{"formula": "LaRbGeSe4", "sg": "P2_1", "xc": "r2SCAN+rVV10", "electron effective mass for density of states calculations [mₑ]": 1.2, "electron effective density of states (Nc) at room temperature [cm^-3]": 3.3e+19, "energy separation between the two lowest conduction bands [eV]": 0.23, "effective mass of a hole (m*_h) [mₑ]": 0.67, "density-of-states mass m_d* for holes [mₑ]": 1.7, "hole effective density of states (Nv) at room temperature [cm^-3]": 5.4e+19}
{"formula": "Rb3KO2", "sg": "C2/m", "xc": "r2SCAN+rVV10", "electron effective mass for density of states calculations [mₑ]": 0.37, "electron effective density of states (Nc) at room temperature [cm^-3]": 5.7e+18, "energy separation between the two lowest conduction bands [eV]": 1.22, "effective mass of a hole (m*_h) [mₑ]": 6.1, "density-of-states mass m_d* for holes [mₑ]": 13, "hole effective density of states (Nv) at room temperature [cm^-3]": 1.2e+21}
{"formula": "Cs2TeS3", "sg": "P21/c", "xc": "r2SCAN+rVV10", "electron effective mass for density of states calculations [mₑ]": 4.4, "electron effective density of states (Nc) at room temperature [cm^-3]": 2.3e+20, "energy separation between the two lowest conduction bands [eV]": 0.00, "effective mass of a hole (m*_h) [mₑ]": 6.7, "density-of-states mass m_d* for holes [mₑ]": 4.9, "hole effective density of states (Nv) at room temperature [cm^-3]": 2.7e+20}
{"formula": "MnTl2Cl4", "sg": "P2_1/m", "xc": "r2SCAN+U+rVV10", "electron effective mass for density of states calculations [mₑ]": 0.98, "electron effective density of states (Nc) at room temperature [cm^-3]": 2.4e+19, "gap to the next-higher conduction band in the same spin channel [eV]": 0.14, "effective mass of a hole (m*_h) [mₑ]": 2.9, "density-of-states mass m_d* for holes [mₑ]": 8.0, "hole effective density of states (Nv) at room temperature [cm^-3]": 5.6e+20}
{"formula": "VZnNaCl6", "sg": "P-31c", "xc": "r2SCAN+U", "electron effective mass for density of states calculations [mₑ]": 7.1, "electron effective density of states (Nc) at room temperature [cm^-3]": 4.8e+20, "gap to the next-higher conduction band in the same spin channel [eV]": 0.00, "effective mass of a hole (m*_h) [mₑ]": 12, "density-of-states mass m_d* for holes [mₑ]": 15, "hole effective density of states (Nv) at room temperature [cm^-3]": 1.5e+21}
{"formula": "NbTaFeO6", "sg": "P4_2nm", "xc": "r2SCAN+U", "electron effective mass for density of states calculations [mₑ]": 2.3, "electron effective density of states (Nc) at room temperature [cm^-3]": 8.5e+19, "gap to the next-higher conduction band in the same spin channel [eV]": 0.05, "effective mass of a hole (m*_h) [mₑ]": 23, "density-of-states mass m_d* for holes [mₑ]": 26, "hole effective density of states (Nv) at room temperature [cm^-3]": 3.3e+21}
{"formula": "Co3Se4O10Cl2", "sg": "C2/m", "xc": "r2SCAN+U", "electron effective mass for density of states calculations [mₑ]": 5.8, "electron effective density of states (Nc) at room temperature [cm^-3]": 3.5e+20, "gap to the next-higher conduction band in the same spin channel [eV]": 0.04, "opposite-spin CB edge relative to the overall CB minimum [eV]": 0.03, "effective mass of a hole (m*_h) [mₑ]": 2.5, "density-of-states mass m_d* for holes [mₑ]": 2.8}
{"formula": "MgNa2Cl4", "sg": "Pbam", "xc": "r²SCAN", "electron effective mass for density of states calculations [mₑ]": 0.40, "electron effective density of states (Nc) at room temperature [cm^-3]": 6.4e+18, "energy separation between the two lowest conduction bands [eV]": 1.10, "effective mass of a hole (m*_h) [mₑ]": 3.2, "density-of-states mass m_d* for holes [mₑ]": 6.1, "hole effective density of states (Nv) at room temperature [cm^-3]": 3.8e+20}
{"formula": "C9H12N2O3", "sg": "P-1", "xc": "r2SCAN+rVV10", "electron effective mass for density of states calculations [mₑ]": 8.5, "electron effective density of states (Nc) at room temperature [cm^-3]": 6.2e+20, "energy separation between the two lowest conduction bands [eV]": 0.01, "effective mass of a hole (m*_h) [mₑ]": 6.4, "density-of-states mass m_d* for holes [mₑ]": 11, "hole effective density of states (Nv) at room temperature [cm^-3]": 8.9e+20}
{"formula": "HfRb2I4Br2", "sg": "I4/mmm", "xc": "r2SCAN+rVV10", "electron effective mass for density of states calculations [mₑ]": 3.1, "electron effective density of states (Nc) at room temperature [cm^-3]": 1.4e+20, "energy separation between the two lowest conduction bands [eV]": 0.19, "effective mass of a hole (m*_h) [mₑ]": 0.92, "density-of-states mass m_d* for holes [mₑ]": 1.7, "hole effective density of states (Nv) at room temperature [cm^-3]": 5.4e+19}
{"formula": "NiNbCs2S4", "sg": "Fddd", "xc": "r2SCAN+rVV10", "electron effective mass for density of states calculations [mₑ]": 13, "electron effective density of states (Nc) at room temperature [cm^-3]": 1.2e+21, "gap to the next-higher conduction band in the same spin channel [eV]": 0.00, "effective mass of a hole (m*_h) [mₑ]": 23, "density-of-states mass m_d* for holes [mₑ]": 11, "hole effective density of states (Nv) at room temperature [cm^-3]": 9.7e+20}
{"formula": "CdKGeBr5", "sg": "C2/c", "xc": "r2SCAN+rVV10", "electron effective mass for density of states calculations [mₑ]": 0.63, "electron effective density of states (Nc) at room temperature [cm^-3]": 1.3e+19, "energy separation between the two lowest conduction bands [eV]": 0.46, "effective mass of a hole (m*_h) [mₑ]": 0.94, "density-of-states mass m_d* for holes [mₑ]": 2.6, "hole effective density of states (Nv) at room temperature [cm^-3]": 1.1e+20}
{"formula": "C6H2O2F4", "sg": "P2_1/c", "xc": "r2SCAN+rVV10", "electron effective mass for density of states calculations [mₑ]": 0.61, "electron effective density of states (Nc) at room temperature [cm^-3]": 1.2e+19, "energy separation between the two lowest conduction bands [eV]": 1.27, "effective mass of a hole (m*_h) [mₑ]": 8.8, "density-of-states mass m_d* for holes [mₑ]": 20, "hole effective density of states (Nv) at room temperature [cm^-3]": 2.3e+21}
{"formula": "CeNi(PO4)2", "sg": "P-3m1", "xc": "r2SCAN+U", "electron effective mass for density of states calculations [mₑ]": 34, "electron effective density of states (Nc) at room temperature [cm^-3]": 5e+21, "gap to the next-higher conduction band in the same spin channel [eV]": 0.00, "effective mass of a hole (m*_h) [mₑ]": 2.6, "density-of-states mass m_d* for holes [mₑ]": 3.4, "hole effective density of states (Nv) at room temperature [cm^-3]": 1.5e+20}
{"formula": "CsNbOBr4", "sg": "C2", "xc": "r2SCAN+rVV10", "electron effective mass for density of states calculations [mₑ]": 6.4, "electron effective density of states (Nc) at room temperature [cm^-3]": 4.1e+20, "energy separation between the two lowest conduction bands [eV]": 0.66, "effective mass of a hole (m*_h) [mₑ]": 3.3, "density-of-states mass m_d* for holes [mₑ]": 4.2, "hole effective density of states (Nv) at room temperature [cm^-3]": 2.2e+20}
{"formula": "Tm2CBrCl", "sg": "P3m1", "xc": "r2SCAN+rVV10", "electron effective mass for density of states calculations [mₑ]": 1.5, "electron effective density of states (Nc) at room temperature [cm^-3]": 4.7e+19, "energy separation between the two lowest conduction bands [eV]": 3.50, "effective mass of a hole (m*_h) [mₑ]": 2.2, "density-of-states mass m_d* for holes [mₑ]": 5.0, "hole effective density of states (Nv) at room temperature [cm^-3]": 2.8e+20}
{"formula": "RhBa3O6", "sg": "C2/m", "xc": "r²SCAN", "electron effective mass for density of states calculations [mₑ]": 2.1, "electron effective density of states (Nc) at room temperature [cm^-3]": 7.4e+19, "gap to the next-higher conduction band in the same spin channel [eV]": 0.23, "effective mass of a hole (m*_h) [mₑ]": 2.8, "density-of-states mass m_d* for holes [mₑ]": 2.5, "hole effective density of states (Nv) at room temperature [cm^-3]": 1e+20}
{"formula": "ordered Rb0.5K0.5VO3", "sg": "C2/c", "xc": "r²SCAN", "electron effective mass for density of states calculations [mₑ]": 4.7, "electron effective density of states (Nc) at room temperature [cm^-3]": 2.6e+20, "energy separation between the two lowest conduction bands [eV]": 0.04, "effective mass of a hole (m*_h) [mₑ]": 17, "density-of-states mass m_d* for holes [mₑ]": 13, "hole effective density of states (Nv) at room temperature [cm^-3]": 1.2e+21}
{"formula": "ScBiK2Te4", "sg": "P2/m", "xc": "r2SCAN+rVV10", "electron effective mass for density of states calculations [mₑ]": 1.8, "electron effective density of states (Nc) at room temperature [cm^-3]": 5.9e+19, "energy separation between the two lowest conduction bands [eV]": 0.13, "effective mass of a hole (m*_h) [mₑ]": 1.4, "density-of-states mass m_d* for holes [mₑ]": 1.8, "hole effective density of states (Nv) at room temperature [cm^-3]": 6.3e+19}
{"formula": "Ta3BiO9", "sg": "P2_1/m", "xc": "r²SCAN", "electron effective mass for density of states calculations [mₑ]": 1.4, "electron effective density of states (Nc) at room temperature [cm^-3]": 4.1e+19, "energy separation between the two lowest conduction bands [eV]": 0.08, "effective mass of a hole (m*_h) [mₑ]": 2.2, "density-of-states mass m_d* for holes [mₑ]": 3.7, "hole effective density of states (Nv) at room temperature [cm^-3]": 1.8e+20}
{"formula": "MnBO3", "sg": "P-1", "xc": "r2SCAN+U", "electron effective mass for density of states calculations [mₑ]": 2.1, "electron effective density of states (Nc) at room temperature [cm^-3]": 7.6e+19, "gap to the next-higher conduction band in the same spin channel [eV]": 0.22, "opposite-spin CB edge relative to the overall CB minimum [eV]": 1.69, "effective mass of a hole (m*_h) [mₑ]": 1.2, "density-of-states mass m_d* for holes [mₑ]": 1.4}
{"formula": "RaLi4N2", "sg": "I4_1/amd", "xc": "r²SCAN", "electron effective mass for density of states calculations [mₑ]": 0.26, "electron effective density of states (Nc) at room temperature [cm^-3]": 3.3e+18, "energy separation between the two lowest conduction bands [eV]": 1.04, "effective mass of a hole (m*_h) [mₑ]": 2.5, "density-of-states mass m_d* for holes [mₑ]": 5.6, "hole effective density of states (Nv) at room temperature [cm^-3]": 3.4e+20}
{"formula": "SnLi2Cl6", "sg": "P-31m", "xc": "r2SCAN+rVV10", "electron effective mass for density of states calculations [mₑ]": 0.96, "electron effective density of states (Nc) at room temperature [cm^-3]": 2.4e+19, "energy separation between the two lowest conduction bands [eV]": 3.54, "effective mass of a hole (m*_h) [mₑ]": 3.3, "density-of-states mass m_d* for holes [mₑ]": 7.3, "hole effective density of states (Nv) at room temperature [cm^-3]": 4.9e+20}
{"formula": "thortveitite-type copper diarsenate", "xc": "r²SCAN", "electron effective mass for density of states calculations [mₑ]": 3.7, "electron effective density of states (Nc) at room temperature [cm^-3]": 1.8e+20, "gap to the next-higher conduction band in the same spin channel [eV]": 1.42, "effective mass of a hole (m*_h) [mₑ]": 2.5, "density-of-states mass m_d* for holes [mₑ]": 4.8, "hole effective density of states (Nv) at room temperature [cm^-3]": 2.7e+20}